As₄Pt₄Zr₃ (space group I4̄2m) by r²SCAN => calculated band gap 0.59 eV